Task: estimate the rev-vdW-DF2 result for adsorbed HCOO on Ir(111) with preadsorbed CH2CHCH2 at 2.9 per nm² (1.03 nm² surface supercell).
Answer: shortest O-Ir distance (adsorbate O, surface Ir) 2.13 Å, longest O–C bond in the adsorbed species 1.27 Å and C–H bond length in the adsorbate 1.11 Å